Calculated properties

DFT (r2SCAN) predicts that Ti$_{10}$PtSb$_5$ [I422, #97] has a principal EFG component V$_{zz}$ at the Pt site of 15.3 ×10²¹ V/m² and an asymmetry parameter η of the Pt EFG tensor of 0.00. r2SCAN + spin-orbit coupling predicts that Li$_3$Al$_2$CrO$_6$ [C2/m, #12] has a m$_{orb}$(Cr) for M ∥ [0.36 0 1] of -0.022 μB. r2SCAN + spin-orbit coupling gives VFe2Pt [P4/mmm] a local orbital moment on V for spin quantisation along the c axis of -0.020 μB, a local orbital moment on Fe for spin quantisation along the c axis of 0.054 μB, a μ$_{orb}$ of V (spins ∥ a) of -0.014 μB and a μ$_{orb}$ of Fe (spins ∥ a) of 0.059 μB. DFT (r2SCAN) predicts that PtSnSb [P21/c] has a principal EFG component V$_{zz}$ at the Pt site of 16.9 ×10²¹ V/m² and an asymmetry parameter η of the Pt EFG tensor of 0.56. hybrid DFT (HSE06) gives an O vacancy complexed with H in an interstitial position in rhombohedral LaAlO$_3$ [R$\bar{3}$c, #167] a pair binding energy (Fermi energy at the valence band edge, positive means attraction) of -0.13 eV. r2SCAN + spin-orbit coupling gives Zr$_2$Co$_4$Ga$_3$ [Cmce, #64] a magnetocrystalline anisotropy constant of 0.12 MJ/m³ and an E$_{MAE}$ of 0.023 meV per magnetic atom. DFT (r2SCAN) predicts that Sc4RhAg [F-43m] has an interstitial electron count per f.u. of 0.31. r2SCAN + spin-orbit coupling predicts that Ra$_3$CoO$_5$ [I4/mcm, #140] has a magnetocrystalline anisotropy constant of 0.92 MJ/m³ and an E$_{MAE}$ of 0.96 meV per magnetic atom. DFT (r2SCAN) predicts that Y2PtAuGa4 [Amm2] has a principal EFG component V$_{zz}$ at the Pt site of 11.0 ×10²¹ V/m², an asymmetry parameter η of the Pt EFG tensor of 0.26, a principal EFG component V$_{zz}$ at the Au site of 8.93 ×10²¹ V/m², an asymmetry parameter η of the Au EFG tensor of 0.42, an absolute value of eQV_zz/h at the gold nucleus of 118 MHz and a highest NQR transition frequency for Au of 60.8 MHz. r2SCAN with HSE06 band edges predicts that a Ni-for-Mg substitution in Bi$_2$Mg$_4$O$_9$ [P$\bar{3}$c1, #165] (site 4d at 1/3 2/3 0.02, in equilibrium with the phases into which the crystal would decompose) has a formation energy for E$_F$ in the middle of the band gap of 0.62 eV. r2SCAN+U predicts that T′-type La$_3$Ni$_2$O$_6$ has a bandgap pressure coefficient α$_P$ of -11.1 meV/GPa, a calculated ∂E$_g$/∂(ln V) of 1.54 eV, a calculated volume deformation potential of the minimum direct band gap of 1.43 eV, a logarithmic volume derivative of the magnetic moment of 0.19 and a bulk modulus (K) of 138 GPa. r2SCAN + spin-orbit coupling predicts that MgFe4Al8 [I4/mmm] has a magnetocrystalline anisotropy constant of -0.053 MJ/m³ and an E$_{MAE}$ of -0.015 meV per magnetic atom.